With DFT-PBEsol, we obtain for Nb substituting for Al in AlSb [F-43m] (1 in 16) a net spin magnetisation per cell of 1.999 μ_B and a largest local spin magnetic moment μ_spin of 1.264 μ_B.

Calculations on an As-on-Sb substitution (As(Sb)) in Sc4C2SbP [P-6m2, no. 187] (on 1 of 4 sublattice sites) with r²SCAN+SOC yield a density of states within about 0.4 eV of the Fermi energy of 0.218 states/eV per atom.

Calculations on a Ta-on-Hf substitution (Ta(Hf)) in hafnium niobium carbide (Hf2NbC3) [P-3m1, no. 164] (on 1 of 8 sublattice sites) with TM yield a density of states within about 0.4 eV of the Fermi energy of 0.251 states/eV per atom.

Calculations on AgGa7 intermetallic [Fm-3m, no. 225] with DFT (r2SCAN) (remark: doubtful) yield a density of states within about 0.4 eV of the Fermi energy of 0.369 states/eV per atom.

With PET-OMat-S+D3(BJ) (machine-learned potential), we obtain for Ga2Al2P3As [Cmm2, no. 35] a volume per atom of 20.8 Å3/atom.

Calculations on a neutral vacant In site (Va(In)) (8-fold site) in Mg2RhIn3 intermetallic [Pmma, no. 51] (24 atoms per supercell, pure elements as reference) with DFT-PBEsol (remark: doubtful) yield an E_form of 1.90 eV.

With HSEsol, we obtain for the CsCl-type OsAl(110) surface (8.5-Å-thick slab) an E_vac − EF of 4.96 eV.

With DFT (r2SCAN), we obtain for a neutral Sc vacancy (site 1 of 2) in Sc2GaAl3N6 [P3m1] (48-atom cell) (remark: doubtful: the moment doesn't fit the electron count, so bands are partly filled on this k-mesh) a computed widest DOS gap near the Fermi level EF of 1.484 eV and a computed HOMO-LUMO energy gap ΔEHL of 0.000 eV.